compound	symmetry	case	theory	result	observed
Ta₄VW	No. 47	superlattice period 1 + 1	AM05	density of states within about 0.4 eV of the Fermi level 1.237 states/eV per atom	-
CoFe3PdNi	Pm	-	r2SCAN	net moment 1.89 μB/atom	-
Ti5V	P-62m	-	optB88-vdW	density of states within about 0.4 eV of the Fermi level 1.500 states/eV per atom	-
rock-salt indium(III) arsenide	No. 225	-	r2SCAN	density of states within about 0.4 eV of the Fermi level 0.496 states/eV per atom; shear modulus (Hill average) 32.90 GPa; Young's modulus (Hill average) 85.66 GPa; elastic constant C11 148.7 GPa; elastic constant C12 33.74 GPa; elastic constant C44 22.24 GPa	InAs (F-43m): shear modulus = 30.5 GPa (isotropic average), Young's modulus = 74 GPa
HfTaS₂Se₂	No. 8	-	r2SCAN+rVV10	lattice constant a 13.60 Å; lattice constant b 3.537 Å; lattice constant c 6.164 Å; density 7.289 g/cm³; mean distance to the nearest neighbour 2.527 Å; β of the conventional cell 116.7 °	-
AgAu	Pmma	1 + 1 superlattice	r2SCAN	elastic Debye temperature 185.7 K	-
Al₂SbAs	No. 65	superlattice period 3 + 3	sX-LDA	onset of strong absorption (10 per μm) 2.652 eV; reflectance at 589 nm 31.96 %; refractive index at 589 nm 3.599; extinction coefficient at 589 nm 0.087; refractive index at 193 nm 1.005; extinction coefficient at 193 nm 2.447	-
SrNiRuSi₂	No. 119	-	SevenNet-0 (machine-learned potential)	energy of formation -0.67 eV/atom	-